DFT results

compound	space group	theory	result
cubic Hg3Ti3O	Fd-3m, #227	r2SCAN+rVV10	bulk modulus 116 GPa
Cu2InAlSe4	I-4	r2SCAN meta-GGA	energy of the cheapest swap of two unlike atoms 0.07 eV